Formula  Symmetry  Case  Functional  Density of states within about 0.2 eV of the Fermi level [states/eV per atom]
MoN5Zr4  C2/m  in the HfZr4N5 lattice  LDA (VWN)  0.461